Computed values

Within LAK on r2SCAN geometries, a Ga atom (bonded to 4 O; 2.84 Å from the defect) at interstitial H (charge +1; as a hydroxyl; nearest metals In at 2.4 Å, In at 2.6 Å, Zn at 2.8 Å, Zn at 2.8 Å and Ga at 2.8 Å) in a-InGaZnO<sub>4</sub> (cooling rate 270 K/ps) (remark: such values missed their lab check; a learned potential made the glass) is found to have a quadrupole coupling C_Q of ⁷¹Ga of 15.4 MHz.
Within HSE06 on r2SCAN geometries, a Ga atom (with a share of the trapped electrons; neighbours O at 1.93, 1.93 and 1.94 Å; nearest metal Ga at 2.46 Å; 1.14 Å from the defect) at an O vacancy (charge 0; the missing O was bonded to 3 Ga; nearest metals Ga at 1.1 Å, Ga at 1.7 Å, Ga at 2.6 Å, Ga at 3.1 Å and Ga at 3.5 Å) in Ga<sub>2</sub>O<sub>3</sub> in the amorphous state (remark: such values missed their lab check; a learned potential made the glass) is found to have a quadrupole coupling C_Q of ⁷¹Ga of -17.1 MHz and a field-gradient asymmetry η of 0.52.
A Ga atom (bonded to 5 O at 1.82 to 2.05 Å) in amorphous In-Ga-Zn-O (In:Ga:Zn = 1:3:6) (quenched structure 4, no defects) was studied in DFT (r2SCAN) (remark: such values missed their lab check; a learned potential made the glass), where its quadrupole coupling C_Q of ⁷¹Ga equals -16.6 MHz and its field-gradient asymmetry η equals 0.89.
Within HSE06 on r2SCAN geometries, a Ga atom (bonded to 4 O at 1.80 to 1.86 Å) in amorphous gallium zinc oxide with an atomic Ga:Zn ratio of 1:1 (quenched structure 2, no defects) (remark: such values missed their lab check; a learned potential made the glass) is found to have a quadrupole coupling C_Q of ⁷¹Ga of 9.8 MHz.
Within LAK on r2SCAN geometries, a Ga atom (bonded to 5 O; 2.73 Å from the defect) at interstitial H (charge +1; as a hydroxyl; nearest metals Zn at 2.5 Å, Ga at 2.5 Å, In at 2.6 Å, Ga at 2.7 Å and In at 2.8 Å) in amorphous In-Ga-Zn-O (In:Ga:Zn = 2:1:1) (remark: such values missed their lab check; a learned potential made the glass) is found to have a quadrupole coupling C_Q of ⁷¹Ga of 18.4 MHz.